Calculated properties

1. rhombohedral Ca₂N (R3̄m, rhombohedral), -1.5% biaxial strain in the (0001) plane: PBEsol (remark: without LO-TO splitting) highest Γ-point phonon frequency 426 1/cm
2. diamond cubic Si: PBEsol (remark: without LO-TO splitting) highest Γ-point phonon frequency 509 1/cm [measured: highest zone-centre phonon 519.5 cm⁻¹ (diamond, Raman)]
3. tetragonal ordered Ga₀.₅In₀.₅N (P4̄m2, tetragonal): PBEsol (remark: without LO-TO splitting) highest Γ-point phonon frequency 611 1/cm
4. tetragonal CdIrSi₃ (I4mm, tetragonal): PBEsol (remark: without LO-TO splitting) highest Γ-point phonon frequency 419 1/cm